LDA gives a Sb dopant on a Te site (SbTe) (site 1 of 3) in Zn7S4Te3 [R3m] (1/9 substitution) (remark: doubtful: it includes the strain energy of another functional's geometry) a substitution energy of 1.17 eV.
HSE06 gives Mg2AgF5 [Cmcm] a lattice constant a of 3.897 angstrom, a b of 10.31 angstrom and a lattice constant c of 10.10 angstrom.
r²SCAN+D3(BJ) gives a neutral Cu vacancy (VCu) (site 3 of 3) in Ti5Cu3Al2 [P3m1] (relative to the pure elements, supercell of 40 atoms) (remark: doubtful: it includes the strain energy of another functional's geometry) a formation enthalpy of 1.45 eV.
PBEsol predicts that a Sr dopant on an Ac site (SrAc) in NaLi2AcP2 [P-3m1] (25% Sr doping) has a computed max. energy gap near E_F of 0.900 eV and a computed HOMO-LUMO gap of 0.000 eV.
r2SCAN gives a Zr dopant on an Y site (ZrY) in Mg5La2Y [C2/m] (1/4 substitution) a substitution energy of 0.74 eV.
PBEsol predicts that the La3CoBi(100) surface [I4/mcm] (film thickness 11.2 Å) has a work function of 2.31 eV.
HSE06 predicts that PbCdZn2Se4 [I-4] has a computed VBM–CBM gap of 1.58 eV.
r2SCAN predicts that ZrRh6Al [P4/mmm] has a cell volume per atom of 14.5 Å3/atom.
r2SCAN predicts that the Hf4AuS8(001) surface [F-43m] (film thickness 10.4 Å) has a D(E) averaged from about 0.2 eV below to about 0.2 eV above E_F of 0.237 states/eV per atom.
SOGGA predicts that a Zn dopant on a Ga site (ZnGa) (site 1 of 2) in MnGa2S3Te [P1] (1/10 substitution) has a net spin magnetization integrated over the cell of 24 μ_B and a highest spin magnetic moment among all atomic sites of 4.183 μ_B.
HSE06 gives SnS [P212121] a formation energy per atom of -0.42 eV atom⁻¹. Measurements on SnS (Pnma) find a formation enthalpy of -100 kJ/mol (298 K).
r²SCAN+SOC gives a neutral Cu vacancy (VCu) in MgCuIn4 [I4/mcm] (cell size N_atoms = 24) a D(E) averaged from about 0.4 eV below to about 0.4 eV above E_F of 0.331 states/eV per atom.
r²SCAN+D3(BJ) predicts that the (110) surface of La8PtAu2 [C2/m] (5.0 Å film) has a D(E) averaged from about 0.2 eV below to about 0.2 eV above E_F of 1.271 states/eV per atom.
r²SCAN-L gives a neutral O vacancy (VO) in Ti3PtO [I4/mcm] (cell size N_atoms = 40) a D(E) averaged from about 0.4 eV below to about 0.4 eV above E_F of 0.992 states/eV per atom.
TASK gives a Ru dopant on a Rh site (RuRh) in RhBiSe [P213] (1/8 substitution) a computed max. energy gap near E_F of 0.420 eV and a computed HOMO-LUMO gap of 0.000 eV.
r²SCAN+rVV10 predicts that HfRe2S3Se2Te [Cm] has a crystal density of 8.304 g/cm3, an average distance from each atom to its closest neighbor of 2.470 angstrom, a lattice constant a of 17.17 angstrom, a b of 3.344 angstrom, a lattice constant c of 6.812 angstrom and a conventional unit cell angle β of 107.5 deg.
r2SCAN gives ZrTi2MoGe2 [P4mm] a D(E) averaged from about 0.4 eV below to about 0.4 eV above E_F of 0.632 states/eV per atom, a Voigt–Reuss–Hill shear modulus of 69.72 GPa, a VRH-averaged elastic modulus E of 181.9 GPa, a C11 of 213.0 GPa, a C12 of 139.3 GPa and a C13 of 97.88 GPa.
r²SCAN+SOC gives VMo4 [C2/m] a D(E) averaged from about 0.2 eV below to about 0.2 eV above E_F of 0.501 states/eV per atom.
HSE06 predicts that Ba2MgS2I2 [I4/mmm] has a computed lowest direct bandgap of 3.630 eV.
HSE06 predicts that neutral interstitial Ge (Ge_i) in GeNb2SiSb2 [P-4m2] (relative to the pure elements, supercell of 24 atoms) (remark: doubtful: it includes the strain energy of another functional's geometry) has a formation enthalpy of 5.41 eV.
MACE-MPA-0 (machine-learned potential) predicts that a neutral Ge vacancy (VGe) (site 1 of 3) in Sr2PtNi3Ge4 [P-4m2] (relative to the pure elements, supercell of 30 atoms) has a formation enthalpy of 1.64 eV.
HSEsol gives Sc6PtS2 [P-62m] a computed VBM–CBM gap of 0.00 eV.
HSE06 gives a neutral S-on-Se antisite (site 5 of 5) in Sn4Ge4SSe7 [Pm] (32-atom cell, from the pure elements) (remark: doubtful: it includes the strain energy of another functional's geometry) a formation enthalpy of -0.01 eV.
PBEsol gives the Mg7In2(11-20) surface [P-31m] (film thickness 8.3 Å) (remark: doubtful: the cells may differ in a second way, such as a distortion that only some of them made, so their differences needn't come from the stated change) a surface formation energy of 0.68 J/m2.
r²SCAN+rVV10 gives the YNiCuSi2(100) surface [I-4m2] (film thickness 7.9 Å) a surface formation energy of 2.08 J/m2.
r²SCAN+D3(BJ)-ATM gives a Hf dopant on a Nb site (HfNb) in Ba3SrNb2O9 [P-3m1] (1/4 substitution) a substitution energy of 0.87 eV.
r2SCAN predicts that neutral interstitial B (B_i) in LaAg6Al6 [C2/m] (cell size N_atoms = 26) has a maximum host-atom displacement of 0.730 angstrom.
r²SCAN+SOC gives a neutral Sr vacancy (VSr) in Sr2MgIr3Sb4 [P-4m2] (relative to the pure elements, supercell of 30 atoms) (remark: doubtful: it includes the strain energy of another functional's geometry) a formation enthalpy of 3.74 eV.
r2SCAN predicts that the Nb2CN(11-20) surface [P3m1] (film thickness 4.6 Å) has an average distance from each atom to its closest neighbor of 2.095 angstrom, a slab thickness between the outermost nuclei of 3.177 angstrom and a shortest nearest-neighbor distance of 1.998 angstrom.
EAM (force field) gives Fe7PtNi6 [P4/mmm] a C44 of 100.2 GPa and a Voigt-Reuss-Hill Poisson ratio ν_VRH of 0.348.
r2SCAN gives a neutral Si antisite on the Sn site (SiSn) (site 2 of 3) in Sn3Ge2Si3 [P3m1] (relative to the pure elements, supercell of 32 atoms) a formation enthalpy of -0.06 eV.
PET-MAD-S 1.6 (machine-learned potential) predicts that Cs3GaF6 [R-3] has a wavenumber of the lowest-lying optical phonon at the Brillouin zone centre (negative if imaginary) of 39.21 1/cm.